Computed values

At the r²SCAN level, Ba2Ti6O13 [C2/m] shows a density of 4.79 g/cm³, an energy above competing phases of -9 meV/atom and a cohesive energy of 6.65 eV/atom.
At the a search for surface states (r²SCAN) level, SmAgZnP₂ [P3m1, #156] (remark: a learned potential puts a cut that couldn't be used 0.29 J/m² lower; 4f levels left out) shows a theoretical reach of empty surface states into the gap of 0.00 eV and a theoretical reach of filled surface states into the gap of 0.00 eV.